SrIn2RuO6 (R3, no. 146) by r²SCAN → V/N 12.5 A^3/atom